DFT results

formula & case & method & remark & (0/-1) charge transition level above the VBM of amorphous InGaZn$_{4}$O$_{7}$ [eV] & energy from the 0/-1 transition level up to the amorphous InGaZn$_{4}$O$_{7}$ CBM [eV] & (0/-1) charge transition level above the VBM of amorphous HfO$_{2}$ [eV] & energy from the 0/-1 transition level up to the amorphous HfO$_{2}$ CBM [eV] \\
\hline
zinc on the hafnium site near the interface of a-HfO$_{2}$ on a-InGaZn$_{4}$O$_{7}$ & d = 1.0 Å from interface 2 into a-HfO$_{2}$, local coordination 7 × O & HSE06 & one site in one model; a metastable level; involves a charge at which the stack's own anions bond to each other; this method missed its lab check & 2.26 & 0.21 & 2.25 & 3.30 \\